LDA predicts that Re₂Se₃Te in P6̄m2 has a density of states within about 0.4 eV of the Fermi level of 0.874 states/eV per atom.

r2SCAN gives Fe3PtB2 in Fmm2 (on the lattice of Fe3NiB2) (remark: without LO-TO splitting) a top optical phonon of 618 cm-1.